Computed values

Crystal; System; Functional; Remark; Common logarithm of the rate constant of the forward reaction in s⁻¹ per site, at 200 °C and unit coverages; Common logarithm of the rate constant of the forward reaction in s⁻¹ per site, at 300 °C and unit coverages; Common logarithm of the rate constant of the forward reaction in s⁻¹ per site, at 400 °C and unit coverages
reaction Rh(CH2CHCHCH2)(Cp)* + O* → Rh(CH2CHCCH2)(Cp)* + OH* on Rh(211) precovered with 7.9 O per nm²; in-plane cell area 1.78 nm²; harmonic transition-state theory on optB88-vdW//rev-vdW-DF2; "the same calculation in rev-vdW-DF2 missed its lab check on clean surfaces' barriers; the layer rearranges into a higher form than its reference, and a lower one may exist; the barrier may be too high, as the path starts above the reactants' lowest state; may be too fast, as any rise to the separated fragments isn't counted"; -3.6; -0.7; 1.4